DFT results

MoAlO₂ (R3̄m, rhombohedral)
functional: r2SCAN meta-GGA
formation energy: -1.70 eV per atom

Au₂CdSiSe₄ (I4̄2m, tetragonal)
functional: SevenNet-0 (machine-learned potential)
formation energy: -0.27 eV per atom